First-principles data

Task: estimate the r2SCAN result for Zr2Te (No. 62) (T = 600 K).
Answer: frequency at 50% cumulative lattice thermal conductivity 49 cm^-1 and frequency at 90% cumulative lattice thermal conductivity 118 cm^-1

Task: estimate the r2SCAN result for Sr2(SO3)(SO4) (No. 8) (T = 300 K).
Answer: frequency at 50% cumulative lattice thermal conductivity 45 cm^-1 and frequency at 90% cumulative lattice thermal conductivity 121 cm^-1

Task: estimate the r2SCAN result for BaYGe4N7 (No. 186) (T = 600 K).
Answer: frequency at 50% cumulative lattice thermal conductivity 61 cm^-1 and frequency at 90% cumulative lattice thermal conductivity 234 cm^-1

Task: estimate the r²SCAN+rVV10 result for Ba2CaGa2P4 (No. 12) (T = 300 K).
Answer: frequency at 50% cumulative lattice thermal conductivity 47 cm^-1 and frequency at 90% cumulative lattice thermal conductivity 136 cm^-1

Q: What does r2SCAN give for pyrochlore Y2Ge2O7 (Fd-3m) (at 600 K)?
A: The frequency at 50% cumulative lattice thermal conductivity is 73 cm^-1 and the frequency at 90% cumulative lattice thermal conductivity is 275 cm^-1.

Task: estimate the r2SCAN result for ZnSiAsP (No. 9) (T = 300 K).
Answer: frequency at 50% cumulative lattice thermal conductivity 48 cm^-1 and frequency at 90% cumulative lattice thermal conductivity 102 cm^-1

Q: What does r²SCAN+rVV10 give for PaS2I (Pmmn) (at 300 K)?
A: The frequency at 50% cumulative lattice thermal conductivity is 45 cm^-1 and the frequency at 90% cumulative lattice thermal conductivity is 119 cm^-1.

Q: What does r²SCAN+rVV10 give for AgCuZnSnTe4 (I-4) (at 300 K)?
A: The frequency at 50% cumulative lattice thermal conductivity is 25 cm^-1 and the frequency at 90% cumulative lattice thermal conductivity is 66 cm^-1.

Q: What does r²SCAN+rVV10 give for Cu2InAlTe4 (I-4) (at 300 K)?
A: The frequency at 50% cumulative lattice thermal conductivity is 30 cm^-1 and the frequency at 90% cumulative lattice thermal conductivity is 68 cm^-1.

Task: estimate the r2SCAN result for TmNiBi (F-43m) (at 600 K).
Answer: frequency at 50% cumulative lattice thermal conductivity 63 cm^-1 and frequency at 90% cumulative lattice thermal conductivity 116 cm^-1

Q: What does r2SCAN give for LiScS2 (No. 166) (T = 300 K)?
A: The frequency at 50% cumulative lattice thermal conductivity is 111 cm^-1 and the frequency at 90% cumulative lattice thermal conductivity is 276 cm^-1.

Task: estimate the r²SCAN+rVV10 result for BaSn2S3 (P21/m) (at 300 K).
Answer: frequency at 50% cumulative lattice thermal conductivity 24 cm^-1 and frequency at 90% cumulative lattice thermal conductivity 75 cm^-1